First-principles data

| formula | system | method | remark | ¹⁷O isotropic hyperfine coupling constant [MHz] | principal ¹⁷O HFCC (smallest in magnitude) [MHz] | ¹⁷O hyperfine principal value (intermediate in magnitude) [MHz] | ¹⁷O HFC tensor principal value of greatest magnitude [MHz] |
|---|---|---|---|---|---|---|---|
| InGaZnO4 (amorphous) | O atom (neighbours Ga at 1.84 Å (which has 4 O), Zn at 1.92 Å (3 O), Zn at 1.94 Å (5 O); 2.42 Å from the defect) at interstitial H (charge 0; as H on metal; nearest metals Zn at 1.7 Å, Zn at 2.0 Å, Ga at 2.7 Å, Zn at 2.9 Å and In at 3.2 Å) | HSE06 on r2SCAN geometries | a learned potential made the glass; this form is never the stable one in HSE06 | -27.3 | -1.6 | -2.0 | -78.2 |